DFT results

compound	symmetry	functional	mixing energy relative to ScIn3O6 and ScGa3O6 in the R3 structure [meV/atom]
GaIn2O6Sc	R3	WC	16.66